First-principles data

| compound | case | theory | remark | result |
|---|---|---|---|---|
| V_O+N near the SiO2/4H-SiC polar-face interfaces | 0.7 Å into the amorphous SiO2 from interface 2, the C face (000-1) of 4H-SiC against SiO2 | HSE | one site in one model | M_tot (spin) for charge state -1 0.00 Bohr magnetons; d_min of the N atom (bond to C, q = -1) 1.505 Å; IAO partial charge on N (charge state -1) -0.93 e |
| one F atom on free-standing graphene with a six-atom hole (one ring) whose 6 rim atoms each carry one F | atom at the site where it lands | rev-vdW-DF2 on r²SCAN+rVV10 geometries | - | total spin magnetic moment 0.72 Bohr magnetons |
| Ga_As near the Al2O3/In0.5Ga0.5As(001) heterointerface on the cation-terminated face | 5.0 Å into the In0.5Ga0.5As from interface 1, the upper cation-terminated (001) face of In0.5Ga0.5As against Al2O3, site bonded to 2 Ga + 2 In | HSE | one site in one model | M_tot (spin) for charge state -1 1 Bohr magnetons; nearest-neighbor distance of the Ga atom, to Ga, charge state -1 2.416 Å; IAO partial charge on Ga (charge state -1) -0.32 e; max. Hirshfeld spin per atom (Ga, q = -1) 0.24 Bohr magnetons |
| interstitial H atom in the vicinity of the a-HfO2/a-Al2O3 interface | 1.0 Å from interface 1 in a-Al2O3, bonded to 1 O for q = +1 and to 1 Al + 1 Hf for q = -1 | HSE | one site in one model | M_tot (spin) for charge state +1 0.00 Bohr magnetons; d_min of the H atom (bond to O, q = +1) 0.984 Å; IAO partial charge on H (charge state +1) 0.38 e |
| an O vacancy with added N near the interface of Al2O3 on GaN(0001) | 0.8 Å into the amorphous Al2O3 from interface 1, the Ga face, (0001), of GaN against Al2O3 | HSE | one site in one model | M_tot (spin) for charge state -1 0.00 Bohr magnetons; d_min of the N atom (bond to Ga, q = -1) 1.870 Å; IAO partial charge on N (charge state -1) -1.05 e |
| interstitial O near the interface of amorphous Al2O3 on amorphous SiO2 | 0.5 Å into the amorphous Al2O3 from interface 2, bonded to 1 O + 1 Si at charge +1, bonded to 1 Al + 1 Si at charge -2 | HSE | one site in one model; the defect moves or rebonds away from this site | M_tot (spin) for charge state -2 0.00 Bohr magnetons; d_min of the O atom (bond to Si, q = -2) 1.573 Å; IAO partial charge on O (charge state -2) -0.94 e |
| substitutional titanium on the molybdenum sublattice of a suspended 2H-MoS2 monolayer at 2% compressive biaxial strain | - | HSE | the spin is unsure; such sites, shapes and spins missed their lab check | net spin polarization N_↑ − N_↓ in the +1 charge state 3 Bohr magnetons; net spin polarization N_↑ − N_↓ in the 0 charge state 2 Bohr magnetons |
| Si_3≡Si• + O near the HfO2/Si(001) interface | at a depth of 0.7 Å in Si, measured from interface 2 between its lower (001) face and HfO2 | HSE | one site in one model; the passivant also bonds to other atoms | M_tot (spin) for charge state -1 0.00 Bohr magnetons; d_min of the O atom (bond to Si, q = -1) 1.629 Å; IAO partial charge on O (charge state -1) -0.84 e |
| one N atom on free-standing monolayer h-BN with a single B vacancy whose 3 rim atoms are replaced by O | at the energetically deepest site | RPBE-D3(0) on r²SCAN+rVV10 geometries | bonds of the sheet break open; a lower state that displaces an atom of the sheet isn't counted | total spin magnetic moment 1 Bohr magnetons |
| near-interface V_Si decorated with H at the Si3N4–Si(001) interface | d_int = 1.2 Å (in Si, from interface #1) | HSE | one site in one model | M_tot (spin) for charge state -2 1 Bohr magnetons; d_min of the H atom (bond to N, q = -2) 1.022 Å; IAO partial charge on H (charge state -2) 0.30 e; max. Hirshfeld spin per atom (Si, q = -2) 0.41 Bohr magnetons |
| C_O + H near the interface of amorphous Al2O3 on amorphous InGa3Zn2O8 | a-InGa3Zn2O8 side of interface 1, d = 1.0 Å | HSE | one site in one model; the passivant doesn't stay bonded at the defect | M_tot (spin) for charge state +3 0.00 Bohr magnetons |
| interfacial As dangling bond backed by two Ga and one Al, with Cl added, in Al2O3 on As-terminated GaAs(001) | within GaAs at 1.0 Å from interface 2, formed by Al2O3 and the lower GaAs(001) surface terminated by arsenic | HSE | one site in one model; the passivant also bonds to other atoms | M_tot (spin) for charge state 0 0.00 Bohr magnetons; d_min of the Cl atom (bond to As, q = 0) 2.270 Å; IAO partial charge on Cl (charge state 0) -0.11 e |
| Zn on Si's site near the interface of amorphous SiO2 on amorphous InGaZnO4 | 1.1 Å into the amorphous SiO2 from interface 1, at a site bonded to 4 O | HSE | one site in one model | M_tot (spin) for charge state -1 1 Bohr magnetons; d_min of the Zn atom (bond to O, q = -1) 1.973 Å; IAO partial charge on Zn (charge state -1) 1.54 e; max. Hirshfeld spin per atom (O, q = -1) 0.88 Bohr magnetons |
| Si dangling bond with three N back-bonds plus an added S atom near the interface between SiO2 and Si3N4 | a-Si3N4 side of interface 1, d = 6.8 Å | HSE | one site in one model; the passivant also bonds to other atoms | M_tot (spin) for charge state -1 0.00 Bohr magnetons; d_min of the S atom (bond to N, q = -1) 1.683 Å; IAO partial charge on S (charge state -1) 0.16 e |
| an O vacancy with added F near the interface of amorphous Al2O3 on SnO(001) | 2.7 Å into the SnO from interface 1 | HSE06+D3(BJ) | one site in one model; its depth differs with its charge | M_tot (spin) for charge state 0 1 Bohr magnetons; d_min of the F atom (bond to Sn, q = 0) 2.203 Å; IAO partial charge on F (charge state 0) -0.58 e; max. Hirshfeld spin per atom (Sn, q = 0) 0.25 Bohr magnetons |
| Al vacancy near the SiO2/polar-Al0.25Ga0.75N interfaces | 3.1 Å deep in Al0.25Ga0.75N, measured from interface 1 (metal-polar (0001) face of Al0.25Ga0.75N against SiO2), 4 N neighbours | HSE | one site in one model; a broken-symmetry spin state | M_tot (spin) for charge state +1 0.00 Bohr magnetons; shortest N-N distance across the vacancy in charge state +1 3.55 Å; max. Hirshfeld spin per atom (N, q = +1) 0.82 Bohr magnetons |